Computed values

| Compound | Symmetry | Theory | Refractive index | Birefringence | experiment |
|---|---|---|---|---|---|
| Pb3TiO5 | Pmc2_1 | r²SCAN, of the electrons alone, at long wavelengths | 2.406 | 0.120 | - |
| Rb4TiO4 | P-1 | r²SCANh, of the electrons alone, at long wavelengths | 1.653 | 0.015 | - |
| GdYGaAlO6 | P-1 | HSE06, of the electrons alone, at long wavelengths | 1.981 | 0.027 | - |
| Bi2MgO4 | P4_2/mbc | r²SCAN, of the electrons alone, at long wavelengths | 2.142 | 0.021 | - |
| BiTcO5 | P-1 | r²SCAN, of the electrons alone, at long wavelengths | 1.983 | 0.169 | - |
| rutile GeO2 | P4_2/mnm | r²SCAN, of the electrons alone, at long wavelengths | 2.008 | 0.082 | refractive index = 2.05 (tetragonal, rutile); GeO2 (hexagonal, P3121): size of the birefringence = 0.04 |
| LiCa3ErO5 | C2 | r²SCAN, of the electrons alone, at long wavelengths | 1.885 | 0.024 | - |
| Lu2ZrO5 | Cmcm | r²SCAN, of the electrons alone, at long wavelengths | 1.927 | 0.059 | - |
| ThHf2O6 | Pbcn | HSE06, of the electrons alone, at long wavelengths | 2.033 | 0.041 | - |
| La6MgO4(PO4)4 | P-1 | HSE06, of the electrons alone, at long wavelengths | 1.803 | 0.031 | - |
| LaTaO4 | P2_1 | HSEsol, of the electrons alone, at long wavelengths | 2.105 | 0.045 | - |
| CaLaNiTaO6 | Pc | HSE06, on the structure from r²SCAN+U, of the electrons alone, at long wavelengths | 2.080 | 0.020 | - |